DFT results

## initially adsorbate-free Ru(0001) slab with Cl added at an areal density of 5.3 nm⁻², recoil ejection of RuCl from the surface, kick along the outward normal to the group fragment of 1 Ru and 1 Cl as a whole with ligands that it shared with its neighbours, which has 9 Ru-Ru and 2 Cl-Ru bonds to the surface and whose Ru lies 1.96 Å below the highest atom, 0.76 nm² cell at 0 K
DFT-r2SCAN results
average Ru-Ru bond length to the surface before the kick: 2.65 angstrom
mean length of its Cl-Ru bonds to the surface before the kick: 2.50 angstrom
length of the group's internal Ru-Cl bond before the kick: 2.49 angstrom
net charge of the group from Bader analysis before the impulse: -0.35 e
pre-kick Bader charge of the kicked Ru: 0.11 e
pre-recoil average Bader net charge of the ruthenium atoms bonded to it: 0.09 e